LaRhSi<sub>3</sub> (I4mm, No. 107) by PBE → ΔH<sub>f</sub> -0.8 eV atom⁻¹
SnSi<sub>3</sub> (P-4m2, No. 115) by PET-OMat-S (machine-learned potential) → ΔH<sub>f</sub> 0.1 eV atom⁻¹
Mo<sub>3</sub>ZrN<sub>4</sub> (P-6m2, No. 187) by PBEsol → ΔH<sub>f</sub> -0.7 eV atom⁻¹
YTi3N4 (Pm-3m) by PBEsol → ΔH<sub>f</sub> -1.7 eV atom⁻¹
TiAgCuRu (P4mm, No. 99) by PBEsol → ΔH<sub>f</sub> -0.1 eV atom⁻¹
HfZr3C4 (P4/mmm) by PBEsol → ΔH<sub>f</sub> -1.0 eV atom⁻¹
RbAg<sub>3</sub>Cl<sub>4</sub> (Pm-3m, No. 221) by PET-OMAD-S (machine-learned potential) → ΔH<sub>f</sub> -0.7 eV atom⁻¹
MgZnSSe (R3m, No. 160) by PBEsol → ΔH<sub>f</sub> -1.0 eV atom⁻¹
Ga<sub>2</sub>PAs (R-3m, No. 166) by PBEsol → ΔH<sub>f</sub> -0.1 eV atom⁻¹
IrCu (P-6m2, No. 187) by r²SCAN → ΔH<sub>f</sub> 0.1 eV atom⁻¹
AuAg<sub>2</sub>In (P3m1, No. 156) by PBEsol → ΔH<sub>f</sub> 0.0 eV atom⁻¹
TiMoN (I-4m2, No. 119) by PBEsol → ΔH<sub>f</sub> -0.9 eV atom⁻¹